Simulation summary

At the r2SCAN+rVV10 level, the reaction CH3O3S* + H* → MeSO3H at a full inhibitor layer of methanesulfonic acid (bound by MeSO3H + OH* → CH3SO3* + H2O; 0.7 per nm²) on methylated amorphous SiO2 (a model of SiOCH), with 2.8 Si-CH3 and 1.4 OH per nm² (1.45 nm² cell) (remark: one patch of a glass that a learned potential made; the saddle may be that of another motion; the slab may have a lower form) shows a H–O separation at the saddle point for the bond that forms of 2.50 Å, an O–Si separation at the saddle point for the bond that forms of 3.70 Å, a d_TS(O–H) of the bond cleaved in the reaction of 0.96 Å, a d_TS(O–Si) of the bond cleaved in the reaction of 2.09 Å, a lower limit on the imaginary-mode wavenumber at the TS of 182 cm-1 and a ΔE_ZPE‡ of -0.04 eV. At the r2SCAN+rVV10 level, the reaction Mo(C6H6)* + H2 → MoH(C6H6)* + H* (with that H on an atom that held the fragment) on amorphous Al2O3 (OH density 7.2 nm⁻²) bearing the surface product of Mo(C6H6)2 → Mo(C6H6)* + C6H6 (1.11 nm² cell) (remark: one patch of a glass that a learned potential made; the precursor's own reaction is doubtful; the saddle may be that of another motion; the slab has a lower form) shows a H–O separation at the saddle point for the bond that forms of 0.99 Å, a Mo–H separation at the saddle point for the bond that forms of 1.75 Å, a H-H distance at the transition state, for a bond that the reaction breaks of 1.75 Å and a lower limit on the imaginary-mode wavenumber at the TS of 46 cm-1. At the r2SCAN+rVV10 level, the reaction OH* + Hhfac → hfac* + H2O (Hhfac = hexafluoroacetylacetone (enol)) on amorphous HfO2 surface with an OH density of 6.7 nm⁻² (1.19 nm² cell) (remark: one patch of a glass that a learned potential made) shows a H–O separation at the saddle point for the bond that forms of 0.98 Å, a Hf–O separation at the saddle point for the bond that forms of 3.04 Å, a d_TS(O–H) of the bond cleaved in the reaction of 1.93 Å, a d_TS(Hf–O) of the bond cleaved in the reaction of 2.16 Å and a lower limit on the imaginary-mode wavenumber at the TS of 66 cm-1.